Simulation summary

According to DFT-LDA, the (1 0 0) surface of Mn2FeSn [Ama2] (film 4.3 angstroms in thickness) has a work function of 4.43 eV.